Simulation summary

cubic BN, S_N-S_N complex, minimum-energy configuration at every charge state; r²SCAN (remark: the pair may not be bound; not checked against measurements); E(+2/0) - E_VBM: 4.57 eV; pressure coefficient of the energy separation from the VBM up to the (+2/0) level: 8 meV/GPa; d[EC − ε(+2/0)]/dP: -5 meV/GPa
bare Cu(111), surface Cu atom (bonded to 9 Cu, and to Ga and I of the adsorbate; level with the adsorbate-free surface's top heavy atom) beside reacted GaI3 (split into GaI (on Cu) and 2 × I (on Cu)), coverage 1.14 per nm²; r²SCAN on r²SCAN+rVV10 geometries (remark: other products may be lower); Q_Bader of Cu (ground state): 0.02 e; final-state Bader charge of Cu, including the core-hole charge: 0.52 e
adsorbate-free W (110) facet, C atom (bonded to 3 H and N; one of 9 alike) of intact adsorbed Ta(NMe2)5, adsorbed at an areal density of 0.88/nm²; PBEsol ΔSCF on r²SCAN+rVV10 geometries (remark: its lab check passed, but had no case like this; partly dissociated, with a bond stretched by over 18%; at best metastable, as a reacted form is lower); EB(C 1s) (EF = 0, calibrated to one experimental line): 285.15 eV
shorted capacitor of wurtzite Al0.67Sc0.33N (0001) on Ti-ended TiN(111) and under W(110), 8 cation planes thick, ordered alloy with zigzag chains of the rarer cation, rock-salt TiN and bcc W strained to fit the film, abrupt single-domain model, at the top electrode; TASK on r²SCAN+rVV10 geometries (remark: the same calculation in r2SCAN+rVV10 missed its lab check; the bottom electrode is strained by up to 5.6%; includes any change in the interface's bonding); n-type SBH difference between polarization states (away from minus toward the electrode): -0.49 eV
SOCl2 adsorbed on the Ir(111)(2×2)-O surface with O in fcc hollows at 1/4 ML, non-dissociative adsorption, θ = 0.98 nm⁻²; r²SCAN+rVV10 (remark: at best metastable, as a reacted form is lower in r2SCAN+rVV10); slab deformation energy: 0.29 eV; molecular deformation energy on adsorption: 0.03 eV; interaction term of the adsorption energy, with adsorbate and surface in their deformed geometries: -1.73 eV; change in nonlocal dispersion energy on adsorption: -0.52 eV; change in zero-point energy upon adsorption: 0.04 eV; top harmonic vibrational wavenumber of the adsorbate: 1250 cm⁻¹
cubic AlAs (F-43m), primary knock-on aluminum atom, 4-fold coordinated by As, 144 atoms in the cell, 0 K, knock-on direction ≈3° from [100] and 53° from an outward bond vector, As atom 4.3 Å ahead and 1.8 Å off that line, one run with recoil energy 24.8 eV; r²SCAN molecular dynamics; E_pot(t = 36.62 fs) − E_pot(perfect crystal): 15.15 eV; E_pot(t = 53.39 fs) − E_pot(perfect crystal): 11.48 eV; E_pot(t = 81 fs) − E_pot(perfect crystal): 15.87 eV; E_pot(t = 123.14 fs) − E_pot(perfect crystal): 17.37 eV; E_pot(t = 180.36 fs) − E_pot(perfect crystal): 14.11 eV; E_pot(t = 272.59 fs) − E_pot(perfect crystal): 11.59 eV
the gas-phase abstraction Cu(P(CH3)3)Cp + OH → Cu(P(CH2)(CH3)2)Cp + H2O; PW6B95-D3(BJ)//ωB97X-D3(BJ) (remark: the same calculation in ωB97M-V missed its lab check on transition metals' reaction enthalpies); heat of reaction ΔH at 298 K: -72.9 kJ/mol
diamond cubic Si (Fd-3m), Au on Si's site next to interstitial Li, charge -1, spin 1/2, about C1 symmetry, nucleus: Si with 4 Si at 2.33 to 2.36 Å, 5.92 Å from the atom with the most spin; HSE (remark: the isotropic part lacks core polarization); ²⁹Si principal hyperfine coupling constant (smallest in magnitude): -17.5 MHz; middle principal silicon-29 HFC value by magnitude: -18.0 MHz; ²⁹Si HF tensor principal value Aii (largest in magnitude): -28.3 MHz
reaction Mo(PF3)6(g) + Si2Cl6(g) + 3 H2(g) → MoSi2(s) + 6 PF3(g) + 6 HCl(g); r²SCAN+rVV10//rev-vdW-DF2 (remark: this method missed its lab check, putting depositions too far uphill); reaction Gibbs energy at 200 °C with all gaseous species at partial pressures of 1 bar: 1.59 eV; reaction Gibbs energy at 300 °C with all gaseous species at partial pressures of 1 bar: 0.46 eV; reaction Gibbs energy at 400 °C with all gaseous species at partial pressures of 1 bar: -0.65 eV
zinc-blende SiC, B_Si-B_C complex, 3C polytype, charge +1, spin 1/2, about Cs symmetry, nucleus: C with 4 Si at 1.88 to 1.89 Å, 6.16 Å from the atom with the most spin, mean of 2 alike; PBEsol on HSE06 geometries (remark: probably depends on the cell's size); carbon-13 contact hyperfine coupling: 1.81 MHz; axial component b of the carbon-13 hyperfine tensor (A∥ = a + 2b): 2.22 MHz; spin-up minus spin-down electron count in the atom's Voronoi cell: 0.020 electrons
bare Ge(100), with buckled dimers (p(2×2)), reaction H2O → OH* + H* (dissociative adsorption), surface supercell of 1.28 nm²; r²SCAN+rVV10; length of the newly formed H-Ge bond in the product: 1.53 Å; length of the newly formed O-Ge bond in the product: 1.81 Å
bare GaAs(001)-c(4×4) (β structure), reaction GeH4(g) → GeH3* + H* (dissociative adsorption) at the two atoms of one dimer (bare As and bare As), dimer at the centre of its block, simulation cell of 1.28 nm²; transition-state theory on RPBE//r²SCAN+rVV10 (remark: r2SCAN+rVV10 missed its lab check on barriers); lg(r/s⁻¹) per free surface site, gas → TS, 1 Torr, 400 °C: -10.4; lg(r/s⁻¹) per free surface site, gas → TS, 1 Torr, 550 °C: -7.9; lg(r/s⁻¹) per free surface site, gas → TS, 1 Torr, 700 °C: -6.1
amorphous indium-zinc oxide (1:5 In:Zn), Zn atom (bonded to 4 O at 1.94 to 2.11 Å), no defects, quench #5; HSE06 on r²SCAN geometries (remark: such values missed their lab check; a learned potential made the glass); ⁶⁷Zn quadrupole coupling C_Q (eQV_zz/h): -19.7 MHz
adsorbate-free Mo (110) facet, surface Mo atom (bonded to H and 10 Mo, and to Si of the adsorbate; level with the adsorbate-free surface's top heavy atom; one of 3 alike) beside reacted SiH3(NMe2) (split into C2H6NSi (on Mo) and 3 × H (on Mo)), adsorbed at an areal density of 0.89/nm²; PBEsol ΔSCF on r²SCAN+rVV10 geometries (remark: its lab check passed, but had no case like this; other products may be lower); EB(Mo 3d5/2) (EF = 0, calibrated to one experimental line): 227.64 eV; EB(Mo 3d5/2) − EB(substrate Mo 3d5/2): -0.26 eV
bixbyite (Ia-3) Y2O3 with a hydroxylated (111) face carrying bridging OH at an areal density of 3.1 nm⁻², C atom (in C5HF6O2; bonded to H and 2 C) of reacted hexafluoroacetylacetone (enol) (split into C5HF6O2 (on Y) and H (on O)), adsorbed at an areal density of 0.52/nm²; r²SCAN ΔSCF on r²SCAN+rVV10 geometries (remark: not checked against measurements; other products may be lower; less sure, as electrons probably drifted into a level that the hole pulls down); ΔEB(C 1s) relative to C bound to H and 2 C in gaseous H(hfac): -2.47 eV; final-state (screening) part of the C 1s shift (relative to C bonded to H and 2 C in gaseous Hhfac): -1.20 eV
amorphous Ga-Zn oxide (Ga:Zn = 1:5), Zn atom (with a share of the trapped electrons; neighbours O at 1.92 and 2.15 Å; nearest metal Zn at 2.45 Å; 2.73 Å from the defect) at interstitial H (charge -1; as a hydroxyl; nearest metals Ga at 2.4 Å, Zn at 2.6 Å, Zn at 2.7 Å, Zn at 2.8 Å and Zn at 2.8 Å); r²SCAN (remark: not checked against measurements; a learned potential made the glass; metals trap two of the electrons, and in HSE06 such forms are almost never as stable as charge +1; includes a lasting rearrangement of the glass; without the cell's charged background, about 0.2 eV higher per unit of positive charge; with the core hole its sign may differ); initial-state Zn 1s binding energy relative to the average for zinc in the defect-free film: 0.82 eV; defect-induced initial-state shift in the Zn 1s binding energy of the same atom: 0.54 eV